First-principles data

SrSc2(SeO3)4 (space group P-1), N on O's site, site 2i at 0.28 0.02 0.68, in the growth that favours it most | r²SCAN with HSE06 band edges | defect formation energy E^f for a mid-gap Fermi level: 3.49 eV
NiMn2O6 (space group P-31m) | r²SCAN | average volume per atom: 9.2 Å^3/atom
BaBAsO5 (space group P3121), (21-30) surface, ending in O (out of BO2) over O (out of BO2), BaAsO (out of Ba2BAs2O), O, O, BaAs (out of BaAsO), BO (out of BO2), O, O, O, 2 O, BO2, BaBAsO (out of Ba2BAs2O), O, O, BaAs (out of BaAsO) and BO2, from the bulk band edges | HSE | IP: 8.14 eV
ZnTeSe (51.1% Se) (space group #216), statistically disordered mixed crystal | r²SCAN+rVV10 | average volume per atom: 25.1 Å^3/atom
alpha-quartz-type AlPO$_{4}$, fluorine replacing oxygen (FO), site 6c at 0.12 0.71 0.27 | HSE | trap level E$_{t}$ − E$_{v}$ (+/-): 4.55 eV | trap depth E$_{c}$ − E$_{t}$ (+/-): 3.16 eV
Ni$_{2}$Sc$_{2}$O$_{7}$ (space group #227) | r²SCAN with HSE06 band edges (remark: only lower bounds) | Fermi-level limit for hole doping measured upward from the top of the valence band: 0.49 eV | n-type doping limit (E$_{CBM}$ − E$_{F}$): -0.82 eV
NdGa3(BO3)4 (space group R32), Nd vacancy | DD-RSH-CAM (remark: further charges may be stable; 4f levels left out) | trap level E$_{t}$ − E$_{v}$ (+/3-): 2.97 eV | trap depth E$_{c}$ − E$_{t}$ (+/3-): 5.56 eV
C$_{12}$H$_{9}$Ag$_{3}$As$_{2}$N$_{2}$O$_{12}$ (space group #2) | HSE | calculated monolayer energy gap: 2.14 eV
beta-ThCl$_{4}$, hydrogen interstitial defect (H$_\text{i}$) | r²SCAN+rVV10 with HSE06 band edges | trap level E$_{t}$ − E$_{v}$ (+/-): 3.02 eV | trap depth E$_{c}$ − E$_{t}$ (+/-): 2.29 eV
chalcopyrite CuGaTe$_{2}$, vacant copper site (VCu), in the growth that favours it most | r²SCAN+rVV10 with HSE06 band edges | E$_{form}$ at the VBM (q = 0): 0.29 eV | E$_{form}$ at the VBM (q = -1): 0.32 eV
AgCuGa2Se4 (space group I-4), Mg on Ga's site, site 2d at 0 0.5 0.75, in the growth that favours it most | r²SCAN with HSE06 band edges | E$_{form}$ at the VBM (q = 0): 0.79 eV | E$_{form}$ at the VBM (q = -1): 0.84 eV
Mg$_{4}$P$_{6}$N$_{12}$Se (space group #217), (110) facet, top layer half a plane of P, then 2 N, from the bulk band edges | HSE | electron affinity: 1.28 eV
ZnSeS (10.9% S) (space group #216), statistically disordered mixed crystal | r²SCAN | average Zn–Se nearest-neighbor distance: 2.45 Å | average Zn–S nearest-neighbor distance: 2.36 Å
La$_{3}$ScO$_{6}$ (space group #148), (11$\bar{2}$0) facet, top layer half a plane of La, then O, from the bulk band edges | HSE | electron affinity: -1.69 eV
4M-YSeF, native fluorine interstitial (F$_\text{i}$), in the growth that favours it most | r²SCAN with HSE06 band edges (remark: further charges may be stable) | defect formation energy E^f for a mid-gap Fermi level: 1.22 eV
V2GaC (space group P63/mmc), dilute Au solute | r²SCAN (remark: it replaces Ga; with a chemical potential of -0.66 eV for the replaced atom) | solution energy relative to the elemental solute: -0.04 eV
GaPSeS$_{3}$ (space group #1), vacant gallium site (VGa) | r²SCAN with HSE06 band edges (remark: further charges may be stable) | trap level E$_{t}$ − E$_{v}$ (3+/+): 0.27 eV | trap depth E$_{c}$ − E$_{t}$ (3+/+): 2.87 eV | trap level E$_{t}$ − E$_{v}$ (+/-): 1.00 eV | trap depth E$_{c}$ − E$_{t}$ (+/-): 2.14 eV | trap level E$_{t}$ − E$_{v}$ (-/2-): 2.02 eV | trap depth E$_{c}$ − E$_{t}$ (-/2-): 1.12 eV
HfZrO$_{4}$ (space group #7), hydrogen–vacancy defect pair (H$_\text{i}$–Va$_\text{O}$), an ordered alloy | HSE (remark: the atom fills the vacancy) | E$_{b}$ (E$_{F}$ at midgap, energy released on pairing): 0.55 eV | E$_{b}$ (neutral pair from neutral constituents, energy released on pairing): 2.81 eV
AgC$_{2}$N$_{3}$ (space group #62), (010) facet, top layer AgC$_{2}$N$_{3}$, then AgC$_{2}$N$_{3}$, from the bulk band edges | HSE | electron affinity: 2.20 eV
CsTbSiS$_{4}$ (space group #19), (011) facet, top layer S (out of 3 S), then half a plane of Tb, S, Si, 2 S (out of 3 S) and Cs | r²SCAN+rVV10 (remark: 4f levels left out) | calculated band gap at the surface: 2.94 eV
Ba$_{2}$ZnO$_{3}$ (space group #15), chromium replacing zinc (CrZn) | r²SCAN with HSE06 band edges | number of singly occupied orbitals in the -2 charge state: 4
ZnBeSe2 (space group I-42d), interstitial H, in the growth that favours it most | r²SCAN with HSE06 band edges | defect formation energy E^f for a mid-gap Fermi level: 2.33 eV
zinc blende ZnSe (space group #216), copper replacing zinc (CuZn) | r²SCAN with HSE06 band edges (remark: further charges may be stable) | zero-phonon energy for electron capture at a centre of charge 0: 1.29 eV | structural relaxation energy after a defect of charge 0 captures an electron: 0.22 eV | average vibrational quantum for electron capture by a centre of charge 0: 21 meV | lower limit of the Huang-Rhys parameter for electron capture at q = 0: 10.1 | classical ΔE$_{b}$ for nonradiative electron capture at charge 0: 1.34 eV | peak emission energy E$_{em}$ for electron capture at charge 0 (if radiative): 1.08 eV
Sc4TiN5 (space group I4/mmm), (101) surface, ending in half a plane of N over Sc, N, Sc, N and Ti | r²SCAN | displacement of surface nitrogen atoms away from the middle of the slab: -0.25 Å
MgTe$_{2}$O$_{5}$ (space group #60), (001) facet, top layer Te, then O | r²SCAN | mean in-plane tensile surface stress: 0.4 N/m
Ta$_{5}$Ni$_{4}$P$_{4}$ (space group #87), (100) facet, top layer half a plane of Ta, then P | r²SCAN | mean in-plane tensile surface stress: 2.2 N/m
Cs2Te2 (space group Pbam), Sb on Te's site | r²SCAN+rVV10 with HSE06 band edges | number of singly occupied orbitals in the 0 charge state: 1 | number of singly occupied orbitals in the -1 charge state: 0.00
ZnSbAsO6 (space group P-31c), (10-12) surface, ending in 2 O over O | r²SCAN | surface energy γ: 0.94 J m⁻²
HfOS (space group #198), vacant hafnium site (VHf) | r²SCAN with HSE06 band edges (remark: further charges may be stable) | number of singly occupied orbitals in the +2 charge state: 0.00 | number of singly occupied orbitals in the 0 charge state: 0.00 | number of singly occupied orbitals in the -3 charge state: 1 | number of singly occupied orbitals in the -4 charge state: 0.00
Ca$_{0.875}$Sr$_{0.125}$SnO$_{3}$ (space group #62), statistically disordered mixed crystal | r²SCAN | E$_{form}$: -2.49 eV atom⁻¹
As$_{2}$Se$_{3}$ (space group #12), fluorine replacing selenium (FSe), site 4i at 0.27 0 0.33 | HSE | trap level E$_{t}$ − E$_{v}$ (+/-): 0.70 eV | trap depth E$_{c}$ − E$_{t}$ (+/-): 0.30 eV
Ba$_{3}$In$_{2}$O$_{6}$ (space group #139), vacant barium site (VBa), site 4e at 0 0 0.18, in the growth that favours it most | r²SCAN with HSE06 band edges (remark: further charges may be stable) | E$_{form}$ at the VBM (q = -1): 4.25 eV | E$_{form}$ at the VBM (q = -2): 4.85 eV